Calculated properties

## CaHfGeO₅ [C2/c]
r2SCAN results
electronic permittivity by r2SCAN: 3.53

## Ag₂BeSiTe₄ [I-42m]
r2SCAN results
electronic permittivity by r2SCAN: 9.48

## Mg₃CdS₄ [Pmn2₁]
r2SCAN results
electronic permittivity by r2SCAN: 4.11

## BaSmCuS3 [Cmcm]
r2SCAN results
electronic permittivity by r2SCAN: 6.10

## tetragonal silicon disulfide [I-42d]
r2SCAN results
electronic permittivity by r2SCAN: 4.85

## ZnAlSbTe [R3m]
r2SCAN results
electronic permittivity by r2SCAN: 9.06

## orthorhombic lanthanum scandate [Pnma]
r2SCAN results
electronic permittivity by r2SCAN: 4.63

## GaAl₇N₈ [Cm]
r2SCAN results
electronic permittivity by r2SCAN: 4.34